When a 2D form of cadmium selenide (CdSe) is calculated with r²SCAN+rVV10, the CBM depth below vacuum is 4.55 eV. We ran PET-OMat-S (machine-learned potential) on hafnium silicate (HfSiO₄) in Cmmm (-0.75% uniaxial strain along [001]) and found that its E(ε) − E(0) is 0.629 meV atom⁻¹ and its uniaxial stress (+ tensile, − compressive) is -2.673 GPa. When Re₂CoSi in F4̄3m is calculated with GGA-PBE (remark: without LO-TO splitting), the top zone-centre optical mode is 252 cm-1. When Zr₂GaBi in Amm2 is calculated with PW91, the electronic density of states near the Fermi level (within about 0.2 eV) is 0.372 states/eV per atom and the mean Fermi speed is 3.616 10⁵ m/s.